[HSE06] interstitial O near the monoclinic HfO2(001)/amorphous SiO2 interface, 0.3 Å into the monoclinic HfO2 from interface 2, bonded to 2 O at charge +2, bonded to 2 Hf + 1 Si at charge -2 (remark: one site in one model; a metastable level; this method missed its lab check): transition level above valence band of amorphous SiO2 (-1/-2) = 2.82 eV, transition level below conduction band of amorphous SiO2 (-1/-2) = 4.65 eV